DFT results

scandium monocarbide (ScC) [Fm-3m, cubic], fixed NbC cell by DFT (PBE) → density of states within about 0.2 eV of the Fermi energy 0.621 states/eV per atom, Fermi velocity averaged over the Fermi surface 6.188 10⁵ m/s
AgSn3 [Pm-3m], +1.5% shear strain between [001] and [110] by DFT (PBEsol) → Fermi velocity averaged over the Fermi surface 8.279 10⁵ m/s
Co2CuIn [P3m1] by PW91 → net magnetization 0.82 μ_B/atom
AgSbOS [P3m1, trigonal] by DFT (PBEsol) → volume 19.8 Å3/atom
InGaAs2 [P3m1, trigonal] by MS2 (remark: doubtful: it includes the strain energy of another functional's geometry) → formation energy from the elements -0.25 eV per atom
PbGeO4 [Cmmm, orthorhombic], fixed TiGeO4 cell by DFT (PBE) → calculated band gap 0.79 eV
La2TiFeO6 [P4/mmm, tetragonal] by revPBE → net magnetization 0.33 μ_B/atom
W2Ta2Ge3Si5 [Pm, monoclinic] by DFT (PBEsol) → volume 14.5 Å3/atom